Computed values

crystal & symmetry & case & functional & remark & result \\
\hline
BaGa$_{2}$Si$_{2}$ & Cmcm, orthorhombic & - & BEEF-vdW & - & density of electronic states g(E) within roughly 0.2 eV on either side of the Fermi level 0.152 states/eV per atom \\
K$_{2}$SCl$_{4}$Br$_{2}$ & I4/m, tetragonal & - & DFT (LDA) & doubtful: it includes the strain energy of another functional's geometry & formation energy from the elements -1.2 eV atom⁻¹ \\
MgCoAs (110) surface & Pnma, orthorhombic & 5.0 Å thick film & r2SCAN+rVV10 & doubtful: it includes the strain energy of another functional's geometry & γ$_{surf}$ 1.4 J m⁻² \\
HgZn$_{4}$Se$_{2}$S$_{2}$Te & Pm, monoclinic & - & DFT-PBEsol & - & density 5.811 g/cm3; average nearest-neighbor distance 2.421 Å; a 6.933 Å; lattice constant b 3.999 Å; unit cell dimension c 16.91 Å; conventional-cell β 98.22 degrees \\